Simulation summary

formula & space group & theory & calculated band gap [eV] \\
\hline
Mg$_{2}$ZnO$_{3}$ & P$\bar{6}$m2 & mBJ & 3.88 \\